Calculated properties

* CuMnAsO<sub>6</sub> (P-31c): r²SCAN+U states at the Fermi level 0.24 per eV per atom
* Ba7IrAu3 (Cm): DFT-r2SCAN elastic constant (C11) 34.2 GPa, elastic constant (C12) 16.2 GPa, elastic constant (C13) 17.1 GPa, elastic constant (C22) 32.2 GPa, elastic constant (C23) 11.6 GPa, elastic constant (C33) 32.7 GPa
* K<sub>5</sub>AuAs<sub>2</sub> (P6<sub>3</sub>/mmc): r²SCAN+rVV10 electron effective mass 0.28 electron masses
* Fe<sub>7</sub>Ni (Im-3m): DFT-r2SCAN shear modulus 90.6 GPa, Young's modulus 235 GPa, Poisson ratio 0.30, density 8.04 g/cm³, hydrostatic bulk modulus 193 GPa, universal anisotropy index 0.30